Calculated properties

| formula | space group | system | method | remark | result |
|---|---|---|---|---|---|
| Sr8CoIrAu2 | I4/mmm | - | r²SCAN | doubtful: the cell isn't fully relaxed | calculated band gap 0.00 eV |
| TiAl2 | P63/mmc | on the lattice of ScAl2 | r²SCAN | - | calculated band gap 0.00 eV |
| ScZrSiGeAs2 | Pmm2 | - | r²SCAN | - | average volume per atom 18.7 Å3/atom |
| monoclinic TaGaOCl4 | C2 | - | rVV10 | - | average volume per atom 23.1 Å3/atom |
| AgHg2InSe2S2 | Cm | - | PET-MAD-S 1.6 (machine-learned potential) | - | average volume per atom 27.1 Å3/atom |
| monoclinic Zn2CdHgS3Se | Pm | -1.2% equibiaxial strain in (001) | GGA-PBEsol | without LO-TO splitting | ω_max(Γ) 320 cm-1 |
| CsRb2BiF6 | R3 | - | HSEsol | - | calculated lowest direct bandgap 6.217 eV; G_Hill 8.33 GPa; VRH-averaged elastic modulus E 22.31 GPa; C11 45.21 GPa; C12 27.60 GPa; C13 16.42 GPa |
| Ba2GeO4 | I4/mmm | +2% uniaxial strain along [001] | HISS | - | average volume per atom 14.7 Å3/atom |